Calculated properties

- α-BiTaO$_{4}$: a calculation of effective masses (r2SCAN on HSE06's structure, without spin-orbit coupling) energy of the lowest opposite-spin conduction state above the conduction band minimum 0.00 eV, energy of the next band above the CBM at the same k-point, relative to the CBM 0.40 eV, minimum splitting between the top two valence bands near the VBM 0.00 eV, hole effective mass in the lightest direction 1.73 m₀, largest principal effective mass of holes 8.03 m₀, abs(E$_{v}$↑ − E$_{v}$↓) 0.00 eV
- orthorhombic InAlSeS$_{2}$ [Cmc2$_{1}$]: a calculation of effective masses (r2SCAN on HSE06's structure, without spin-orbit coupling) energy of the lowest opposite-spin conduction state above the conduction band minimum 0.00 eV, energy of the next band above the CBM at the same k-point, relative to the CBM 0.87 eV, minimum splitting between the top two valence bands near the VBM 0.12 eV, hole effective mass in the lightest direction 1.60 m₀, largest principal effective mass of holes 3.18 m₀, abs(E$_{v}$↑ − E$_{v}$↓) 0.00 eV
- Ba4SiBr4 [C2/m]: a calculation of effective masses (r2SCAN on HSE06's structure, without spin-orbit coupling) energy of the lowest opposite-spin conduction state above the conduction band minimum 0.00 eV, energy of the next band above the CBM at the same k-point, relative to the CBM 0.85 eV, minimum splitting between the top two valence bands near the VBM 0.28 eV, hole effective mass in the lightest direction 0.60 m₀, abs(E$_{v}$↑ − E$_{v}$↓) 0.00 eV, splitting between the top two valence bands at the VBM 0.41 eV
- CuAu-type In$_{0.5}$Ga$_{0.5}$P: a calculation of effective masses (r2SCAN on HSE06's structure, without spin-orbit coupling) energy of the lowest opposite-spin conduction state above the conduction band minimum 0.00 eV, energy of the next band above the CBM at the same k-point, relative to the CBM 0.64 eV, minimum splitting between the top two valence bands near the VBM 0.00 eV, hole effective mass in the lightest direction 0.37 m₀, largest principal effective mass of holes 0.48 m₀, abs(E$_{v}$↑ − E$_{v}$↓) 0.00 eV
- monoclinic barium gallium aluminum oxide (BaGaAlO$_{4}$) [C2]: a calculation of effective masses (r2SCAN on HSE06's structure, without spin-orbit coupling) energy of the lowest opposite-spin conduction state above the conduction band minimum 0.00 eV, energy of the next band above the CBM at the same k-point, relative to the CBM 2.26 eV, minimum splitting between the top two valence bands near the VBM 0.10 eV, hole effective mass in the lightest direction 2.23 m₀, largest principal effective mass of holes 13.28 m₀, abs(E$_{v}$↑ − E$_{v}$↓) 0.00 eV